Calculated properties

rhombohedral LiCa2AgBr6 in R3 was studied in GGA-PBEsol, where its Hill shear modulus equals 8.77 GPa, its isotropic Young's modulus in the Voigt–Reuss–Hill (VRH) scheme equals 23.89 GPa, its C11 equals 39.40 GPa, its C12 equals 22.87 GPa and its C13 equals 23.57 GPa.
Within PET-OMAD-S (machine-learned potential), rhombohedral ScInN2 in R-3m is found to have a Hill shear modulus of 113.1 GPa, an isotropic Young's modulus in the Voigt–Reuss–Hill (VRH) scheme of 281.6 GPa, a C11 of 358.4 GPa, a C12 of 108.5 GPa, a C13 of 94.50 GPa and a C33 of 346.1 GPa.